First-principles data

* monoclinic HfO2 [P21/c], Sn on Hf's site next to a vacancy of O, on the O site with 3 Hf neighbours at a mean 2.08 Å, net spin 0 μB at charge +2 and 1 μB at charge +1, in a metastable form at charge +2: DFT (r2SCAN) (remark: one charge is never the lowest (negative U); such barriers missed their lab check, and real ones can be far lower) classical e⁻ capture barrier (CCD curve crossing, q_initial = +2) 0.19 eV, Marcus activation energy for electron capture by the defect in charge state +2 0.14 eV
* β-Si₃N₄, Vac_N center, 3-coordinate N site, mean N–Si bond length 1.73 Å, spin-only moments 0 μB (charge +3) and 1 μB (charge +2): DFT (r2SCAN) (remark: one charge is never the lowest (negative U); the carrier changes its orbital on the way; from an extrapolated curve; such barriers missed their lab check, and real ones can be far lower) classical e⁻ capture barrier (CCD curve crossing, q_initial = +3) 0.98 eV